First-principles data

the gas-phase dissociative ionization e⁻ + NbCl4(SMe) → NbCl4⁺ + SMe + 2 e⁻ by B2GP-PLYP-D3(BJ)//ωB97X-D3(BJ) (remark: not checked against measurements) → Eth (thermochemical, 0 K) 9.92 eV
e + CH2FCH2 → H + C2H3F+ + 2e (dissociative ionization, gas phase), parent molecule: 2-fluoroethyl radical by CCSD(T)//ωB97X-D3(BJ) (remark: not checked against measurements) → Eth (thermochemical, 0 K) 11.65 eV
e + GeFI → I + GeF+ + 2e (dissociative ionization, gas phase) by B2GP-PLYP-D3(BJ)//ωB97X-D3(BJ) (remark: not checked against measurements) → Eth (thermochemical, 0 K) 10.37 eV
the gas-phase dissociative ionization e⁻ + WHF4 → WHF3⁺ + F + 2 e⁻ by PBE0-D3(BJ)//ωB97X-D3(BJ) (remark: not checked against measurements) → Eth (thermochemical, 0 K) 13.43 eV
electron-impact fragmentation of Ga(NCO)2 gas into the positive ion Ga(NCO)⁺ and the negative ion NCO⁻ by PBE0-D3(BJ)//ωB97X-D3(BJ) (remark: not checked against measurements) → Eth (thermochemical, 0 K) 8.41 eV
the gas-phase dissociative ionization e⁻ + CF3COF → CF2CFO + F⁺ + 2 e⁻, parent molecule: trifluoroacetyl fluoride by PBE0-D3(BJ)//ωB97X-D3(BJ) → Eth (thermochemical, 0 K) 22.14 eV
F⁺ fragment ion production via e⁻ + GaF2(OH) → GaF(OH) + F⁺ + 2e⁻ in the gas phase by ωB97M-V//ωB97X-D3(BJ) (remark: not checked against measurements) → Eth (thermochemical, 0 K) 22.61 eV
electron-impact dissociative attachment of TiCl2Br2 gas forming TiClBr2 and Cl⁻ by B2GP-PLYP-D3(BJ)//ωB97X-D3(BJ) (remark: not checked against measurements) → Eth (thermochemical, 0 K) 0.58 eV
gas-phase ion-pair formation e⁻ + InMe3(CO) → InMe3⁻ + CO⁺ + e⁻ by ωB97M-V//ωB97X-D3(BJ) (remark: not checked against measurements) → Eth (thermochemical, 0 K) 14.17 eV
gas-phase DI process e⁻ + Ni(PF3)3 → 2e⁻ + Ni(PF3)2⁺ + PF3 by r²SCAN-D4//ωB97X-D3(BJ) (remark: not checked against measurements; the double hybrid and the other functionals disagree) → Eth (thermochemical, 0 K) 9.62 eV
gas-phase dissociative ionization e⁻ + Ru(C6H6)(cod) → Ru(cod)⁺ + C6H6 + 2 e⁻, cod: 1,5-cyclooctadiene by ωB97M-V//ωB97X-D3(BJ) (remark: not checked against measurements) → Eth (thermochemical, 0 K) 8.58 eV
F⁺ fragment ion production via e⁻ + MoF2 → MoF + F⁺ + 2e⁻ in the gas phase by PBE0-D3(BJ)//ωB97X-D3(BJ) (remark: not checked against measurements) → Eth (thermochemical, 0 K) 22.55 eV
gas-phase dissociative electron attachment e⁻ + SnMe3F → SnMe2F⁻ + CH3 by ωB97M-V//ωB97X-D3(BJ) (remark: not checked against measurements) → Eth (thermochemical, 0 K) 0.86 eV
gas-phase dissociative ionization e⁻ + AlMe(OEt) → AlMe⁺ + OEt + 2 e⁻ by CCSD(T)//ωB97X-D3(BJ) (remark: not checked against measurements; a structure keeps a stray imaginary mode) → Eth (thermochemical, 0 K) 11.22 eV
gas-phase dissociative electron attachment e⁻ + La(iPrCp) → La + iPrCp⁻ by B2GP-PLYP-D3(BJ)//ωB97X-D3(BJ) (remark: not checked against measurements; a ground state's spin is unsure; spin-contaminated; an atom's spin-orbit lowering may be too small) → Eth (thermochemical, 0 K) 2.48 eV
the gas-phase dissociative electron attachment e⁻ + SnMe3(CF3) → SnMe3 + CF3⁻ by PBE0-D3(BJ)//ωB97X-D3(BJ) (remark: not checked against measurements) → Eth (thermochemical, 0 K) 1.39 eV